Computed values

orthorhombic In2TeP (space group Imma), P = 8 GPa by PBE+D3(BJ) → volume per atom 22.3 Å^3/atom
rhombohedral KScSTe (space group R3m) by DFT (LDA) → volume per atom 25.3 Å^3/atom
monoclinic TaNb2CN2 (space group C2/m), P = 4 GPa by MACE-MPA-0 (machine-learned potential) → volume per atom 11.0 Å^3/atom
rhombohedral indium gallium phosphide (In2Ga3P5) (space group R3m) by GFN1-xTB (tight binding) → volume per atom 23.7 Å^3/atom
trigonal indium gallium nitride (InGaN2) (space group P3m1), -1.2% equibiaxial strain in (0001) by GFN1-xTB (tight binding) → volume per atom 14.7 Å^3/atom
AuGa3 (space group Amm2) by DFT-PBEsol → volume per atom 17.5 Å^3/atom
rhombohedral MgCdSnGeO6 (space group R3) by DFT-PBEsol → volume per atom 11.0 Å^3/atom
tetragonal tungsten molybdenum oxide (WMoO6) (space group P4mm), -1% equibiaxial strain in (001) by DFT-PBEsol → volume per atom 13.8 Å^3/atom